{"compound": "zinc telluride (ZnTe)", "space_group": "F-43m", "system": "fluorine on the tellurium site, charge +1, F relaxed off the site, no free-carrier scattering, 1e20 defects/cm³", "method": "HSE06 (partly with r2SCAN force constants) + T-matrix and Boltzmann transport", "remark": "the same calculation in r2SCAN missed its lab check on dopants that give free carriers", "mean phonon-defect scattering rate from the mass change alone (0.5 THz) [ns⁻¹]": 0.062, "mean phonon-defect scattering rate from the mass change alone (1 THz) [ns⁻¹]": 1.1, "mean phonon-defect scattering rate from the mass change alone (1.5 THz) [ns⁻¹]": 7.9, "mean phonon-defect scattering rate from the mass change alone (2 THz) [ns⁻¹]": 30}
{"compound": "β-Ga2O3", "space_group": "C2/m", "system": "W on Ga's site, octahedral Ga site, charge +2, 1 unpaired electron, no free-carrier scattering, 1e20 defects/cm³", "method": "PBEsol (partly with r2SCAN force constants) + T-matrix and Boltzmann transport", "remark": "the same calculation in r2SCAN missed its lab check on dopants that give free carriers; leaves out scattering by the defect's spin or reorientation; the longest shear waves are probably too slow", "mean phonon-defect scattering rate from the mass change alone (1 THz) [ns⁻¹]": 0.30}